Calculated properties

- Cu$_{4}$NbZn [F-43m], on the lattice of MgNbCu4: HSE06 (remark: without LO-TO splitting) top optical phonon 323 cm-1
- InGaK$_{2}$O$_{4}$ [P2/m]: MACE-MPA-0 (machine-learned potential) (remark: without LO-TO splitting) top optical phonon 499 cm-1
- In$_{2}$SeBr$_{4}$ [I4/mmm]: LDA (remark: without LO-TO splitting) top optical phonon 175 cm-1
- ZrPtNi4 [F-43m], at 7.5 GPa: EAM (force field) (remark: without LO-TO splitting) top optical phonon 441 cm-1